Calculated properties

## HfTi3Cr3N7 in R3m, Pb substituting for Ti (site 1 of 3), 11.1% Pb
DFT (PBEsol) results
unit cell dimension a: 3.034 Å
c lattice constant: 50.53 Å
doped-site bond distance d$_{avg}$, averaged over the 6 nearest neighbours: 2.359 Å
atomic volume change ΔΩ/Ω$_0$: 3.776 %

## HfSTe in P$\bar{3}$m1, trigonal, Bi substitutional on Te, site fraction 1/8
r2SCAN+D3(BJ) results
unit cell dimension a: 3.743 Å
c lattice constant: 12.92 Å
doped-site bond distance d$_{avg}$, averaged over the 3 nearest neighbours: 3.008 Å
atomic volume change ΔΩ/Ω$_0$: -0.249 %